Simulation summary

| Crystal | Space group | Theory | Result |
|---|---|---|---|
| Cu5RhZn6 | Cmmm, #65 | r2SCAN meta-GGA | electric field gradient V_zz at Rh -2.16 ×10²¹ V/m²; electric field gradient asymmetry η at the rhodium nucleus 0.70 |
| Ag3Al4 | Imm2, #44 | r2SCAN meta-GGA | nearest-neighbour Ag–Al distance 2.73 angstrom; first-neighbor distance r(Al–Al) 2.79 angstrom |
| Pt5Rh | Cmmm, #65 | r2SCAN meta-GGA | net magnetization 0.55 Bohr magnetons per atom |
| AgLa2Pt | P2_1/m, #11 | r2SCAN meta-GGA | formation energy -0.79 eV/atom |
| AlRh4Sc2Zn | P4/mmm, #123 | r2SCAN meta-GGA | mean Sc Bader volume 9.3 Å3; mean Rh Bader volume 20.1 Å3; mean Zn Bader volume 12.2 Å3; mean Al Bader volume 7.1 Å3 |
| Y4Se3S2 | C2/m | r²SCAN+rVV10 | nearest-neighbour Y–S distance 2.67 angstrom; nearest-neighbour Y–Se distance 2.86 angstrom |
| NiP4Si3 | I-42m, #121 | r2SCAN meta-GGA | incompressibility 116 GPa |
| Sc3AlO6 | R-3 | r2SCAN meta-GGA | cell volume per atom 11.0 A^3/atom |
| Na2LiBe2F7 | P-421m | r2SCAN meta-GGA | elastic tensor component C11 68.4 GPa; elastic tensor component C12 38.2 GPa; elastic tensor component C13 24.5 GPa; elastic tensor component C33 71.7 GPa; elastic tensor component C44 11.1 GPa; elastic tensor component C66 27.1 GPa |
| Ca2CuZn4Ga3 | P-4m2 | r2SCAN meta-GGA | elastic tensor component C11 112 GPa; elastic tensor component C12 28.2 GPa; elastic tensor component C13 58.2 GPa; elastic tensor component C33 102 GPa; elastic tensor component C44 26.0 GPa; elastic tensor component C66 26.9 GPa |
| NbZn3Zr4 | P4/mmm, #123 | r2SCAN meta-GGA | elastic tensor component C11 137 GPa; elastic tensor component C12 118 GPa; elastic tensor component C13 94.1 GPa; elastic tensor component C33 131 GPa; elastic tensor component C44 63.3 GPa; elastic tensor component C66 65.7 GPa |
| Cs2PoF6 | P-3m1 | r2SCAN meta-GGA | ab-plane hole mass 13 m_e |